First-principles data

* Y₂ScInN₄ in Pmm2: HSE06 hybrid DFT computed VBM–CBM gap 1.87 eV
* ScGaWO₆ in P3̄1c: GW (G0W0 from r2SCAN) computed VBM–CBM gap 3.84 eV
* Pb₃Sn₂Se₄Te in R3m, +6.75% shear strain between [0001] and [1-100]: HISS computed VBM–CBM gap 0.55 eV
* Hf4TiS6Se4 in P3m1: rVV10 computed VBM–CBM gap 0.24 eV